First-principles data

WO(CH3)F3···In(CH3)2F product complex formed by gas-phase ligand exchange between WOF4 and In(CH3)3, singlet state
functional: ωB97X-V
distance between the In and F atoms that become bonded in the reaction: 2.16 Å
Mayer bond order for the indium–fluorine bond established in the course of the reaction: 0.34